Simulation summary

r2SCAN predicts that CrP4 (C2/c) has an occupation n_3d per Cr atom of 5.3, a centroid of the occupied Cr 3d PDOS (EF = 0) of -2.46 eV, an occupation n_3p per P atom of 3.4 and a centroid of the occupied P 3p PDOS (EF = 0) of -4.98 eV.

r2SCAN predicts that tetragonal KBS₂O₈ (P4/ncc) has an occupation n_3p per K atom of 6.0, a DOS-weighted average of E − E_VBM over occupied K 3p states of -10.21 eV, an occupation n_2p per B atom of 1.1, a DOS-weighted average of E − E_VBM over occupied B 2p states of -7.54 eV, an occupation n_3p per S atom of 1.3 and a DOS-weighted average of E − E_VBM over occupied S 3p states of -6.35 eV.

r2SCAN predicts that orthorhombic Pd₂BiSb (Pbcm) has an occupation n_4d per Pd atom of 9.3, a centroid of the occupied Pd 4d PDOS (EF = 0) of -3.37 eV, an occupation n_6s per Bi atom of 1.8, a centroid of the occupied Bi 6s PDOS (EF = 0) of -11.06 eV, an occupation n_6p per Bi atom of 3.1 and a centroid of the occupied Bi 6p PDOS (EF = 0) of -3.27 eV.

r2SCAN predicts that orthorhombic MnCu₄Au (Pmmm) has an occupation n_3d per Mn atom of 5.6, a centroid of the occupied Mn 3d PDOS (EF = 0) of -3.35 eV, an occupation n_3d per Cu atom of 9.8, a centroid of the occupied Cu 3d PDOS (EF = 0) of -2.99 eV, an occupation n_5d per Au atom of 9.7 and a centroid of the occupied Au 5d PDOS (EF = 0) of -4.97 eV.

r2SCAN gives VWMoCr (F-43m) an occupation n_3d per V atom of 3.8, a centroid of the occupied V 3d PDOS (EF = 0) of -1.67 eV, an occupation n_5d per W atom of 4.9, a centroid of the occupied W 5d PDOS (EF = 0) of -2.59 eV, an occupation n_4d per Mo atom of 5.4 and a centroid of the occupied Mo 4d PDOS (EF = 0) of -2.48 eV.

r²SCAN+rVV10 gives orthorhombic KCeAgTe₄ (Pmmn) an occupation n_3p per K atom of 6.0, a centroid of the occupied K 3p PDOS (EF = 0) of -14.13 eV, an occupation n_4d per Ag atom of 9.9, a centroid of the occupied Ag 4d PDOS (EF = 0) of -3.93 eV, an occupation n_5d per Ce atom of 2.0 and an occupation n_4f per Ce atom of 1.2.

r2SCAN gives tetragonal Mg₄As₂O (I4/mmm) an occupation n_4s per As atom of 1.8, a DOS-weighted average of E − E_VBM over occupied As 4s states of -10.24 eV, an occupation n_4p per As atom of 5.0, a DOS-weighted average of E − E_VBM over occupied As 4p states of -1.96 eV, an occupation n_2p per O atom of 5.5 and a DOS-weighted average of E − E_VBM over occupied O 2p states of -5.17 eV.

r2SCAN gives Zr3Fe2Pd (P4/mmm) an occupation n_4d per Zr atom of 3.1, a centroid of the occupied Zr 4d PDOS (EF = 0) of -2.22 eV, an occupation n_3d per Fe atom of 6.9, a centroid of the occupied Fe 3d PDOS (EF = 0) of -1.79 eV, an occupation n_4d per Pd atom of 9.2 and a centroid of the occupied Pd 4d PDOS (EF = 0) of -3.86 eV.